Q: What does a mean-field microkinetic model on RPBE//rev-vdW-DF2 (worse than guessing on published processes) give for thermally activated iridium ALD on (111)-oriented Ir with (η5-C5H5)Ir(CO)2, O₂ and H₂ dosed in that order (doses: 10 Pa for 2 s then 100 Pa for 10 s then 100 Pa for 10 s, with 5 s purges) (remark: this model missed its lab check; the precursor already loosens a ligand as it lands; the model has no sink for the precursor's carbon, so any that stays limits growth; etching; that may be false, as this functional puts deposition too far uphill; etching may be this functional's error)?
A: The net areal density of Ir atoms added per cycle at 400 °C is -49000 atoms/nm².

Task: estimate the a mean-field microkinetic model on RPBE//rev-vdW-DF2 (worse than guessing on published processes) result for thermal ALD of IrSi on Si-terminated IrSi(011) (axes b < a < c) from IrH(PF3)4, then SiH4, then H2 (doses: 10 Pa for 2 s then 100 Pa for 10 s then 100 Pa for 10 s, with 5 s purges) (remark: this model missed its lab check; growth from the precursor alone may be false; some by-products' volatility is assumed; saturation is unsure, as dense layers rebuild the surface; no growth of IrSi; that may be false, as this functional puts deposition too far uphill; not yet steady).
Answer: net areal density of Ir atoms added per cycle at 100 °C 0.00 atoms/nm² and net areal density of Si atoms added per cycle at 100 °C 0.0087 atoms/nm²